Computed values

LuCo2SnGe in I4mm was studied in PET-OMat-S (machine-learned potential), where its Hill shear modulus equals 48.03 GPa, its Young's modulus (Voigt–Reuss–Hill average) equals 125.4 GPa, its elastic tensor component C11 equals 156.3 GPa, its elastic tensor component C12 equals 85.45 GPa, its elastic tensor component C13 equals 81.34 GPa and its elastic tensor component C33 equals 156.5 GPa.